Computed values

formula, symmetry, system, functional, result
rhombohedral Al7PAs6, R3, -, r2SCAN+D3(BJ), direction-averaged hole mass mh (harmonic mean) 0.286 m_e
Sn4SSe7, C2, -, r2SCAN, mean distance d_avg of the 4 nearest atoms from the Sn site 2.531 Å
monoclinic Ti2NbVO8, C2/m, under 3 GPa, LDA, cell volume per atom 10.2 Å³/atom
trigonal Al3NP2, P3m1, -, PBE, lowest ω_opt(Γ) (< 0 if imaginary) 93.28 cm⁻¹